{"formula": "(100) 180° DW in polar Pca21-phase Hf₀.₅Zr₀.₅O₂", "case": "with the tetragonal pattern reversed and the polar layers in register, cations ordered in planes that alternate along c, at -3% biaxial strain across the polar axis", "xc": "HSE06 on r2SCAN+rVV10 geometries", "remark": "not checked against measurements", "E_DW [mJ/m²]": 147.4, "domain-wall propagation barrier for one step of the whole wall, O crossing the cation plane [mJ/m²]": 55.3}
{"formula": "wurtzite AlP, 180° domain wall, (213̄0) wall plane", "case": "at -3% biaxial strain transverse to the polar axis, IDB* domain wall, kink-to-kink distance 2½ cells, step carried by the kinks already present", "xc": "DFT-r2SCAN", "remark": "not checked against measurements", "E_DW [mJ/m²]": 281.8, "domain-wall migration barrier per unit area [mJ/m²]": 195.5, "difference in polarization between the domains on either side of the wall [μC/cm2]": 197.1}
{"formula": "the 180° domain wall on (100) in tetragonal BaTiO3", "case": "at -1.5% biaxial strain across the polar axis", "xc": "DFT-PBEsol", "remark": "not checked against measurements", "E_DW [mJ/m²]": 17.8, "domain-wall migration barrier per unit area [mJ/m²]": 68.7, "difference in polarization between the domains on either side of the wall [μC/cm2]": 86.8}
{"formula": "(010) 180° DW in polar Pca21-phase ZrO₂", "case": "locally Pbca wall with reversed tetragonal pattern and polar layers in register, biaxial strain +1% across the polar axis", "xc": "DFT-PBEsol", "remark": "not checked against measurements", "E_DW [mJ/m²]": 1.9, "domain-wall propagation barrier for one step of the whole wall, O crossing the cation plane [mJ/m²]": 195.5, "polarisation change across the domain wall, with oxygen crossing the cation plane [μC/cm2]": 135.2}
{"formula": "the 180° domain wall on (10-10) in wurtzite Al0.917Ga0.083N", "case": "the zigzag inversion boundary IDB*, one random arrangement of 216 sites", "xc": "r2SCAN on r2SCAN+rVV10 geometries", "remark": "not checked against measurements", "E_DW [mJ/m²]": 251, "mean domain-wall motion barrier (rigid planar wall, one step) [mJ/m²]": 556}
{"formula": "the 180° domain wall on (10-10) in wurtzite Al0.833Gd0.167N", "case": "the zigzag inversion boundary IDB*, one random arrangement of 216 sites", "xc": "HSE06 on r2SCAN+rVV10 geometries", "remark": "not checked against measurements", "E_DW [mJ/m²]": 181, "mean domain-wall motion barrier (rigid planar wall, one step) [mJ/m²]": 505}
{"formula": "wurtzite Al₀.₈₃₃Ca₀.₀₈₃Hf₀.₀₈₃N, 180° domain wall, (101̄0) wall plane", "case": "IDB* zigzag wall, one random alloy configuration, 216-site supercell", "xc": "HSE06 on r2SCAN+rVV10 geometries", "remark": "not checked against measurements", "E_DW [mJ/m²]": 181, "mean domain-wall motion barrier (rigid planar wall, one step) [mJ/m²]": 398}
{"formula": "(010) 180° DW in polar Pca21-phase HfO₂", "case": "tetragonal motif and polar-layer registry both preserved, strains ε_aa = 0% and ε_bb = -1.5% transverse to the polarization", "xc": "r2SCAN+rVV10", "remark": "not checked against measurements", "E_DW [mJ/m²]": 465, "energy barrier for collective wall migration by one step (O remains in its cation tetrahedron) [mJ/m²]": 86.3, "E_crit for rigid DW motion (0 K, O remaining in its cation tetrahedron) [MV/cm]": 4.9, "polarization step across the wall, oxygen staying in its cation tetrahedron [μC/cm2]": 113.0, "expansion across the domain wall [pm]": 10}
{"formula": "the 180° domain wall on (21-30) in wurtzite AlN", "case": "an IDB* with a kink every 2½ cells, whose step moves those kinks, at +3% biaxial strain across the polar axis", "xc": "DFT-r2SCAN", "remark": "not checked against measurements", "E_DW [mJ/m²]": 239, "domain-wall migration barrier per unit area [mJ/m²]": 146.8, "difference in polarization between the domains on either side of the wall [μC/cm2]": 241.9}
{"formula": "wurtzite ZnSe, 180° domain wall, (112̄0) wall plane", "case": "armchair domain wall between opposite polarities, +3% biaxial strain transverse to the polar axis", "xc": "LDA on r2SCAN+rVV10 geometries", "remark": "not checked against measurements", "E_DW [mJ/m²]": 137.8, "domain-wall migration barrier per unit area [mJ/m²]": 117.9}
{"formula": "wurtzite BN, 180° domain wall, (314̄0) wall plane", "case": "at -2% biaxial strain transverse to the polar axis, IDB* domain wall, kink-to-kink distance 3½ cells, step carried by the kinks already present", "xc": "r2SCAN+rVV10", "remark": "not checked against measurements", "E_DW [mJ/m²]": 1003.0, "domain-wall migration barrier per unit area [mJ/m²]": 485.6, "field for barrierless sideways motion of the domain wall as a whole at T = 0 K [MV/cm]": 69, "difference in polarization between the domains on either side of the wall [μC/cm2]": 440.2}
{"formula": "(101) boundary between two Pca21 Zr₀.₇₅Hf₀.₂₅O₂ domains whose polarizations differ by 90° and meet head to tail", "case": "a twin that exchanges a and c, by the operation (c,-b,a), cations ordered with one Hf in each 12-atom cell", "xc": "HSE06 on r2SCAN+rVV10 geometries", "remark": "not checked against measurements", "E_DW [mJ/m²]": 563.9, "energy barrier for collective wall migration by one step (O remains in its cation tetrahedron) [mJ/m²]": 46.5}
{"formula": "wurtzite CdS, 180° domain wall, (314̄0) wall plane", "case": "at -3% biaxial strain transverse to the polar axis, IDB* domain wall, kink-to-kink distance 3½ cells, step carried by the kinks already present", "xc": "HSE06 on r2SCAN+rVV10 geometries", "remark": "not checked against measurements", "E_DW [mJ/m²]": 127.2, "domain-wall migration barrier per unit area [mJ/m²]": 60.7}
{"formula": "wurtzite GaN, 180° domain wall, (213̄0) wall plane", "case": "at +2% biaxial strain transverse to the polar axis, IDB* domain wall, kink-to-kink distance 2½ cells, step carried by the kinks already present", "xc": "LDA on r2SCAN+rVV10 geometries", "remark": "not checked against measurements", "E_DW [mJ/m²]": 349.5, "domain-wall migration barrier per unit area [mJ/m²]": 182.9}
{"formula": "the 180° domain wall on (10-10) in wurtzite Al0.833Mg0.111Ta0.056N", "case": "the zigzag inversion boundary IDB*, one random arrangement of 216 sites", "xc": "PBEsol on r2SCAN+rVV10 geometries", "remark": "not checked against measurements", "E_DW [mJ/m²]": 220, "mean domain-wall motion barrier (rigid planar wall, one step) [mJ/m²]": 343}
{"formula": "tetragonal Pb₀.₈₃₃Sr₀.₁₆₇TiO₃ with a 180° domain wall parallel to (100)", "case": "one randomly generated configuration with 180 sites", "xc": "HSE06 on r2SCAN+rVV10 geometries", "remark": "not checked against measurements", "E_DW [mJ/m²]": 154}